Within ωB97X-D3(BJ), the gas-phase protolysis AlCl3 + H2O2 → Al(OOH)Cl2 + HCl is found to have a Al-Cl distance (reacting bond in the first reactant) of 2.07 Å, a Al-Cl Mayer bond order (reacting bond in the first reactant) of 1.27, a Hirshfeld charge on the Al in the first reactant of 0.54 e, a H-O distance (reacting bond in the second reactant) of 0.97 Å and a H-O Mayer bond order (reacting bond in the second reactant) of 0.98.
the entrance-channel complex of the protolysis Al(CH₃)₂Cl(g) + HN(CH₃)₂(g) → Al(N(CH₃)₂)(CH₃)₂(g) + HCl(g) (singlet state) was studied in ωB97X-D3(BJ), where its Al-Cl distance (bond that the reaction breaks) equals 2.17 Å, its Al-Cl Mayer bond order (bond that the reaction breaks) equals 1.00, its H-N distance (bond that the reaction breaks) equals 1.02 Å, its H-N Mayer bond order (bond that the reaction breaks) equals 0.94, its Al-N distance (bond that the reaction forms) equals 2.04 Å and its Al-N Mayer bond order (bond that the reaction forms) equals 0.51.